Simulation summary

Within DFT (LDA), In substituting for Mg (next to 8 Pt and 4 Zn) in Mg3Pt4Zn (C2/m) (1 in 12) (remark: doubtful: it includes the strain energy of another functional's geometry) is found to have an energy of substitution of 0.95 eV.
Within rMS-RPBEl, As substituting for N (next to 3 Nb and 3 V) in Nb3V2N5 (P-6m2) (1 in 20) (remark: doubtful: it includes the strain energy of another functional's geometry) is found to have an energy of substitution of 4.18 eV.
As(S) (site 1 of 3) in Ag2CdSiS4 (Pmn21) (sublattice concentration 1/16) was studied in TM, where its total magnetic moment per cell equals 0.999 Bohr magnetons and its largest atomic spin magnetic moment equals 0.258 Bohr magnetons.
Within DFT-r2SCAN, N(B) (site 3 of 3) in GdB4 (gadolinium boride) (P4/mbm) (sublattice concentration 1/32) is found to have a D(E) averaged from about 0.4 eV below to about 0.4 eV above EF of 0.148 states/eV per atom, a spin polarisation near the Fermi level of -10.00 %, a total magnetic moment per cell of 56.05 Bohr magnetons and a largest atomic spin magnetic moment of 6.993 Bohr magnetons.